We ran PBEsol on HSE06 geometries on the (v_O–v_O) defect complex in monoclinic ZrO2 (charge -1, spin 1/2, on the O site with 4 Zr at a mean 2.21 Å and the O site with 4 Zr at a mean 2.21 Å, about Ci symmetry, nucleus: Zr with 5 O at 2.06 to 2.26 Å, with the most spin, mean of 2 alike) (remark: hardly checked against measurements for such a metal; much of the isotropic part may be the PAW potential's error; the isotropic part is numerically unsure by about 3 MHz; the orbital term is left out, and may be large; the isotropic part lacks core polarization) and found that its isotropic component of the ⁹¹Zr hyperfine tensor is 3.90 MHz.